Computed values

Within HISS, a near-interface Si dangling bond backed by three O, SiO₂ on Si₀.₅Ge₀.₅(001) strained to Si (3.6 Å into the amorphous SiO2 from interface 2, total charge 0, reaction: Si-H + HF → Si-F + H2) (remark: one path at one site in one model; not checked against measurements) is found to have an energy of the activated complex (ref. charge-neutral passivated site alone and free HF) of 1.49 eV, an EFS relative to isolated neutral passivated site + HF(g) of -1.35 eV and a reaction energy from isolated reactants to isolated products of -1.37 eV.
Within RPBE, ruthenium monosilicide (RuSi) [Pm-3m, No. 221] (pure shear stress on the (110) plane in the [001] direction) (remark: past the first instability in r2SCAN) is found to have a true shear stress τ at γ = 14% of 10.7 GPa, a true shear stress τ at γ = 17.5% of 12.5 GPa, a true shear stress τ at γ = 21% of 13.6 GPa, a true shear stress τ at γ = 24.5% of 14.2 GPa, a true shear stress τ at γ = 28% of 14.4 GPa and a true shear stress τ at γ = 31.5% of 14.4 GPa.
Within RPBE, Zn at the coincidence interface of Cu(111) with Ta-terminated rock-salt TaN(111) (one solute atom per 0.72 nm², matched at 13:9 surface cells, rotated by 13.9°, TaN strained by -2.3% and -2.3%) (remark: not checked against measurements; an idealized interface, with no sites tried inside the TaN; the partner has distorted) is found to have a ΔE_seg for the most stable segregation site, bulk Cu substitutional reference (negative = attractive) of -0.08 eV.
A vacancy of Ge in α-quartz GeO2 [P3121] (net spin 1 μB at charge -3 and 0 μB at charge -4) was studied in HISS (remark: one charge is never the lowest (negative U); an unsure charge correction; one vibration describes it poorly; such barriers missed their lab check, and real ones can be far lower), where its classical electron-capture energy barrier from the crossing of the configuration-coordinate curves, initial charge -3 equals 0.03 eV, its Eb (Marcus), electron capture, q = -3 equals 0.01 eV and its Marcus activation energy for hole capture by the defect in charge state -4 equals 0.99 eV.